According to r²SCAN+U, Rb₃CeAs₂O₈ (P-3m1) has a 4p-projected electron count per Rb site in the occupied bands of 6.0, a DOS-weighted average of E − E_VBM over occupied Rb 4p states of -11.33 eV, a 5d-projected electron count per Ce site in the occupied bands of 1.2, a DOS-weighted average of E − E_VBM over occupied Ce 5d states of -5.53 eV, a 4f-projected electron count per Ce site in the occupied bands of 1.2 and a DOS-weighted average of E − E_VBM over occupied Ce 4f states of -0.35 eV.
According to DFT (r2SCAN), Zn₅Rh₂Sr (Immm) has a 4d-projected electron count per Rh site in the occupied bands of 9.0, an occupied Rh 4d band centre relative to EF of -2.31 eV, a 3d-projected electron count per Zn site in the occupied bands of 10 and an occupied Zn 3d band centre relative to EF of -7.23 eV.
According to DFT (r2SCAN), Cu₂YLa₂ (P4/mbm) has a 5d-projected electron count per La site in the occupied bands of 2.5, an occupied La 5d band centre relative to EF of -1.59 eV, a 4f-projected electron count per La site in the occupied bands of 0.1, an occupied La 4f band centre relative to EF of -1.29 eV, a 4d-projected electron count per Y site in the occupied bands of 1.9 and an occupied Y 4d band centre relative to EF of -1.14 eV.
At the r²SCAN+rVV10 level, La₂C (Cmce) shows a 5d-projected electron count per La site in the occupied bands of 2.1, a 4f-projected electron count per La site in the occupied bands of 0.2, an occupied La 4f band centre relative to EF of -1.71 eV, a 2p-projected electron count per C site in the occupied bands of 3.0 and an occupied C 2p band centre relative to EF of -1.95 eV.
According to r²SCAN+U, MnGeF₆ (Fm-3m) has a 3d-projected electron count per Mn site in the occupied bands of 5.1, a DOS-weighted average of E − E_VBM over occupied Mn 3d states of -1.49 eV, a 4s-projected electron count per Ge site in the occupied bands of 0.5, a DOS-weighted average of E − E_VBM over occupied Ge 4s states of -9.38 eV, a 4p-projected electron count per Ge site in the occupied bands of 0.7 and a DOS-weighted average of E − E_VBM over occupied Ge 4p states of -6.44 eV.
According to r²SCAN+rVV10, AuRbH₂F₈ (C2/m) has a 2p-projected electron count per F site in the occupied bands of 5.5 and a DOS-weighted average of E − E_VBM over occupied F 2p states of -2.25 eV.
At the DFT (r2SCAN) level, MgCu₂O₄ (I4₁/amd) shows a 3d-projected electron count per Cu site in the occupied bands of 9.0, a DOS-weighted average of E − E_VBM over occupied Cu 3d states of -2.94 eV, a 2p-projected electron count per O site in the occupied bands of 5.1 and a DOS-weighted average of E − E_VBM over occupied O 2p states of -3.02 eV.
At the DFT (r2SCAN) level, Cd₂MgTl₃F₉ (P-3m1) shows a 2p-projected electron count per F site in the occupied bands of 5.7 and a DOS-weighted average of E − E_VBM over occupied F 2p states of -2.20 eV.